Computed values

| Compound | Symmetry | Case | Theory | Electron mobility along the stress direction at 300 K [cm² V⁻¹ s⁻¹] |
|---|---|---|---|---|
| AlB3N4 | Cm | +1.6% uniaxial strain along [100] | PBEsol on HSE06 bands+SOC | 62.31 |